| compound | space group | functional | result |
|---|---|---|---|
| CScSnZr | P6̄m2 | PET-OMAD-S (machine-learned potential) | G_VRH 66.90 GPa; Young's modulus (Voigt–Reuss–Hill average) 165.2 GPa; C11 195.6 GPa; C12 64.49 GPa; C13 52.32 GPa; C33 205.2 GPa |
| AgI₃Na₂ | Immm | SevenNet-l3i5+D3(BJ) (machine-learned potential) | G_VRH 8.42 GPa; Young's modulus (Voigt–Reuss–Hill average) 22.69 GPa; Poisson's ratio (Voigt–Reuss–Hill average) 0.348; longitudinal sound speed in the polycrystalline material 2.732 km/s; speed of sound (shear waves, polycrystal) 1.319 km/s; Debye temperature from elastic wave velocities 141.1 K |
| AlSn₃Ta₄V₄ | P2/m | MACE-MPA-0 (machine-learned potential) | G_VRH 79.64 GPa; Young's modulus (Voigt–Reuss–Hill average) 201.6 GPa; highest Γ-point phonon frequency of the simulation cell 426.3 cm^-1; mixing enthalpy with respect to Imma TaVSn and Imma TaVAl -26.49 meV per atom; Poisson's ratio (Voigt–Reuss–Hill average) 0.266; longitudinal sound speed in the polycrystalline material 4.924 km/s |
| AgSbSe | Pnma | PET-OMAD-S (machine-learned potential) | G_VRH 9.45 GPa; Young's modulus (Voigt–Reuss–Hill average) 26.44 GPa; Poisson's ratio (Voigt–Reuss–Hill average) 0.399; longitudinal sound speed in the polycrystalline material 3.057 km/s; speed of sound (shear waves, polycrystal) 1.254 km/s; Debye temperature from elastic wave velocities 138.4 K |
| Cd₃MgS₃Te | Cm | PET-MAD-S 1.6 (machine-learned potential) | G_VRH 16.03 GPa; Young's modulus (Voigt–Reuss–Hill average) 43.68 GPa; highest Γ-point phonon frequency of the simulation cell 335.9 cm^-1; mixing enthalpy with respect to I4̄2m MgCd₃Te₄ and I4̄2m MgCd₃S₄ 25.39 meV per atom; Poisson's ratio (Voigt–Reuss–Hill average) 0.363; longitudinal sound speed in the polycrystalline material 4.057 km/s |
| AlO₂SY | P4mm | LDA | G_VRH 72.84 GPa; Young's modulus (Voigt–Reuss–Hill average) 184.5 GPa; C11 262.0 GPa; C12 118.1 GPa; C13 66.94 GPa |
| CTi₂Zr | Cmmm | SevenNet-l3i5 (machine-learned potential) | G_VRH 28.33 GPa; Young's modulus (Voigt–Reuss–Hill average) 77.10 GPa; Poisson's ratio (Voigt–Reuss–Hill average) 0.361; longitudinal sound speed in the polycrystalline material 5.005 km/s; speed of sound (shear waves, polycrystal) 2.335 km/s; Debye temperature from elastic wave velocities 311.3 K |
| Al₃As₆Ga₅Sb₂ | Amm2 | PET-OMAD-S (machine-learned potential) | G_VRH 34.84 GPa; Young's modulus (Voigt–Reuss–Hill average) 87.68 GPa; highest Γ-point phonon frequency of the simulation cell 355.8 cm^-1; mixing enthalpy with respect to Amm2 Ga₅Al₃Sb₈ and Amm2 Ga₅Al₃As₈ 10.57 meV per atom; Poisson's ratio (Voigt–Reuss–Hill average) 0.258; HV (empirical estimate) 5.260 GPa |
| CsPdH3 | P63/mmc | GGA-PBEsol | G_VRH 10.40 GPa; Young's modulus (Voigt–Reuss–Hill average) 27.34 GPa; C11 29.94 GPa; C12 15.24 GPa; C13 3.97 GPa; C33 151.7 GPa |
| In4Al3Sb3As4 | R3m | PET-OMat-S (machine-learned potential) | G_VRH 24.52 GPa; Young's modulus (Voigt–Reuss–Hill average) 62.69 GPa; C11 81.50 GPa; C12 30.01 GPa; C13 26.68 GPa; C33 94.79 GPa |
| Ti6PdSb2 | P-62m | PET-OMAD-S (machine-learned potential) | G_VRH 51.88 GPa; Young's modulus (Voigt–Reuss–Hill average) 136.6 GPa; C11 200.3 GPa; C12 89.95 GPa; C13 103.1 GPa; C33 138.6 GPa |
| AlBi₅Ga₅P | P3m1 | GGA-PBEsol | G_VRH 20.54 GPa; Young's modulus (Voigt–Reuss–Hill average) 53.50 GPa; C11 71.65 GPa; C12 34.67 GPa; C13 25.12 GPa; C33 93.23 GPa |
| Cd4Mg2Se3STe2 | C2 | SevenNet-l3i5 (machine-learned potential) | G_VRH 13.91 GPa; Young's modulus (Voigt–Reuss–Hill average) 37.47 GPa; Poisson's ratio (Voigt–Reuss–Hill average) 0.346; longitudinal sound speed in the polycrystalline material 3.566 km/s; speed of sound (shear waves, polycrystal) 1.729 km/s; Debye temperature from elastic wave velocities 185.4 K |
| AgCdCuS₄Si | I4̄ | MACE-MPA-0 (machine-learned potential) | G_VRH 19.76 GPa; Young's modulus (Voigt–Reuss–Hill average) 53.47 GPa; C11 83.92 GPa; C12 57.28 GPa; C13 50.19 GPa; C33 68.52 GPa |
| SiV | P2₁3 | PET-OMAD-S (machine-learned potential) | G_VRH 66.46 GPa; Young's modulus (Voigt–Reuss–Hill average) 177.3 GPa; C11 306.2 GPa; C12 113.9 GPa; C44 51.70 GPa; Poisson's ratio (Voigt–Reuss–Hill average) 0.334 |
| As₄Ga₅Sb | R3m | GGA-PBEsol | G_VRH 37.86 GPa; Young's modulus (Voigt–Reuss–Hill average) 94.91 GPa; C11 119.2 GPa; C12 40.40 GPa; C13 31.82 GPa; C33 130.6 GPa |
| Cu3NbSe2Te2 | Cmm2 | GGA-PBEsol | G_VRH 24.71 GPa; Young's modulus (Voigt–Reuss–Hill average) 61.16 GPa; Poisson's ratio (Voigt–Reuss–Hill average) 0.237; longitudinal sound speed in the polycrystalline material 3.418 km/s; speed of sound (shear waves, polycrystal) 2.006 km/s |
| Ba₄HIN₂ | R3̄m | GGA-PBEsol | G_VRH 19.21 GPa; Young's modulus (Voigt–Reuss–Hill average) 49.28 GPa; C11 66.95 GPa; C12 26.69 GPa; C13 22.65 GPa |
| Al4Ga4P3As4Sb | Pm | GFN1-xTB (tight binding) | G_VRH 30.70 GPa; Young's modulus (Voigt–Reuss–Hill average) 79.58 GPa; highest Γ-point phonon frequency of the simulation cell 409.0 cm^-1; mixing enthalpy with respect to Pm Ga₈P₃As₄Sb and Pm Al₈P₃As₄Sb -35.76 meV per atom; Poisson's ratio (Voigt–Reuss–Hill average) 0.296; HV (empirical estimate) 4.636 GPa |
| Al₂As₃Ga | Immm | GFN1-xTB (tight binding) | G_VRH 27.75 GPa; Young's modulus (Voigt–Reuss–Hill average) 74.75 GPa; Poisson's ratio (Voigt–Reuss–Hill average) 0.347; longitudinal sound speed in the polycrystalline material 4.629 km/s; speed of sound (shear waves, polycrystal) 2.243 km/s; Debye temperature from elastic wave velocities 289.2 K |
| B₄Co₃Ir₃Sc₂ | Cmmm | PET-OMat-S (machine-learned potential) | G_VRH 109.0 GPa; Young's modulus (Voigt–Reuss–Hill average) 283.5 GPa; highest Γ-point phonon frequency of the simulation cell 808.4 cm^-1; Poisson's ratio (Voigt–Reuss–Hill average) 0.301; longitudinal sound speed in the polycrystalline material 6.071 km/s; speed of sound (shear waves, polycrystal) 3.239 km/s |
| NbPd₄Ta₃ | I4/mmm | SevenNet-0 (machine-learned potential) | G_VRH 21.54 GPa; Young's modulus (Voigt–Reuss–Hill average) 62.37 GPa; highest Γ-point phonon frequency of the simulation cell 174.1 cm^-1; mixing enthalpy with respect to P4/mmm NbPd and P4/mmm TaPd -5.541 meV per atom; Poisson's ratio (Voigt–Reuss–Hill average) 0.448 |
| ilmenite-type CaO₃Pb | R3̄ | MACE-MPA-0+D3(BJ) (machine-learned potential) | G_VRH 45.93 GPa; Young's modulus (Voigt–Reuss–Hill average) 121.5 GPa; C11 207.8 GPa; C12 116.4 GPa; C13 72.38 GPa; C33 134.0 GPa |
| NaAsS2 | Cc | GGA-PBEsol | G_VRH 9.94 GPa; Young's modulus (Voigt–Reuss–Hill average) 25.46 GPa; Poisson's ratio (Voigt–Reuss–Hill average) 0.280; longitudinal sound speed in the polycrystalline material 3.322 km/s; speed of sound (shear waves, polycrystal) 1.835 km/s; Debye temperature from elastic wave velocities 214.8 K |